{"compound": "GaAs", "system": "H-Cu pair (H_i–Cu_Ga), charge -1, atom: As with 1 Cu at 2.32 Å and 3 Ga at 2.42 Å, 2.3 Å from the defect", "method": "PBEsol ΔSCF on r2SCAN geometries", "remark": "such values missed their lab check; one k-point can split like atoms by about 0.3 eV", "core-level As 3d binding-energy shift (relative to the perfect crystal) [eV]": -0.60}